Q: What does DFT-PBE give for cubic CsNaMnH$_{6}$ [No. 216]?
A: The volume per atom is 16.7 Å³ per atom.